Calculated properties

Crystal	Symmetry	Theory	Result
BaNi2Cu	R3m	r²SCAN	states at the Fermi level per eV per atom of its element (Ba 5d) 0.29; states at the Fermi level per eV per atom of its element (Ni 3d) 0.74; states at the Fermi level per eV per atom of its element (Cu 3d) 0.12
BaAg2BiS4	I-42m	r²SCAN+rVV10	states at the Fermi level per eV per atom of its element (Ag 4d) 0.20; states at the Fermi level per eV per atom of its element (Ba 5d) 0.041; states at the Fermi level per eV per atom of its element (Bi 6s) 0.038; states at the Fermi level per eV per atom of its element (Bi 6p) 0.045; states at the Fermi level per eV per atom of its element (S 3p) 0.32
Zn3In	Cmcm	r²SCAN	states at the Fermi level per eV per atom of its element (Zn 3d) 0.006; states at the Fermi level per eV per atom of its element (In 5s) 0.098; states at the Fermi level per eV per atom of its element (In 5p) 0.32
Mn4ZnSiC2	P-6m2	r²SCAN	states at the Fermi level per eV per atom of its element (Mn 3d) 0.17; states at the Fermi level per eV per atom of its element (Zn 3d) 0.004; states at the Fermi level per eV per atom of its element (Si 3p) 0.059; states at the Fermi level per eV per atom of its element (C 2p) 0.022
Sc3MoRu4	R-3m	r²SCAN	states at the Fermi level per eV per atom of its element (Sc 3d) 0.15; states at the Fermi level per eV per atom of its element (Mo 4d) 0.54; states at the Fermi level per eV per atom of its element (Ru 4d) 0.23
SrAgSn3	I4mm	r²SCAN	states at the Fermi level per eV per atom of its element (Sr 4d) 0.15; states at the Fermi level per eV per atom of its element (Ag 4d) 0.044; states at the Fermi level per eV per atom of its element (Sn 5s) 0.053; states at the Fermi level per eV per atom of its element (Sn 5p) 0.28
Sc6RhAg5	Cmmm	r²SCAN	states at the Fermi level per eV per atom of its element (Sc 3d) 0.85; states at the Fermi level per eV per atom of its element (Rh 4d) 0.25; states at the Fermi level per eV per atom of its element (Ag 4d) 0.072
Pt7InAs2	I4/mmm	r²SCAN	states at the Fermi level per eV per atom of its element (Pt 5d) 0.24; states at the Fermi level per eV per atom of its element (In 5s) 0.094; states at the Fermi level per eV per atom of its element (In 5p) 0.13; states at the Fermi level per eV per atom of its element (As 4s) 0.047; states at the Fermi level per eV per atom of its element (As 4p) 0.22
Nb4C3As	P63/mmc	r²SCAN	states at the Fermi level per eV per atom of its element (Nb 4d) 0.38; states at the Fermi level per eV per atom of its element (C 2p) 0.061; states at the Fermi level per eV per atom of its element (As 4s) 0.004; states at the Fermi level per eV per atom of its element (As 4p) 0.12
Mg14NbSb	P-6m2	r²SCAN	states at the Fermi level per eV per atom of its element (Nb 4d) 1.48; states at the Fermi level per eV per atom of its element (Sb 5s) 0.021; states at the Fermi level per eV per atom of its element (Sb 5p) 0.38
La4As2PTe	P2/m	r²SCAN+rVV10	states at the Fermi level per eV per atom of its element (Te 5p) 0.050
Ca2HfPt7P3	I-4m2	r²SCAN	states at the Fermi level per eV per atom of its element (Ca 3d) 0.16; states at the Fermi level per eV per atom of its element (Hf 5d) 0.18; states at the Fermi level per eV per atom of its element (Pt 5d) 0.30; states at the Fermi level per eV per atom of its element (P 3p) 0.30
Y6GeSb2Se3	C2/m	r²SCAN+rVV10	states at the Fermi level per eV per atom of its element (Y 4d) 0.47; states at the Fermi level per eV per atom of its element (Ge 4s) 0.002; states at the Fermi level per eV per atom of its element (Ge 4p) 0.089; states at the Fermi level per eV per atom of its element (Sb 5s) 0.003; states at the Fermi level per eV per atom of its element (Sb 5p) 0.096; states at the Fermi level per eV per atom of its element (Se 4p) 0.057
Ca3Pd2Au	P4/mmm	r²SCAN	states at the Fermi level per eV per atom of its element (Ca 3d) 0.30; states at the Fermi level per eV per atom of its element (Pd 4d) 0.079; states at the Fermi level per eV per atom of its element (Au 5d) 0.036
Sc3Zn2Al4	C2/m	r²SCAN	states at the Fermi level per eV per atom of its element (Sc 3d) 0.90; states at the Fermi level per eV per atom of its element (Zn 3d) 0.016; states at the Fermi level per eV per atom of its element (Al 3p) 0.23
PdAu6Sn	P-6m2	r²SCAN	states at the Fermi level per eV per atom of its element (Pd 4d) 0.33; states at the Fermi level per eV per atom of its element (Au 5d) 0.093; states at the Fermi level per eV per atom of its element (Sn 5s) 0.16; states at the Fermi level per eV per atom of its element (Sn 5p) 0.38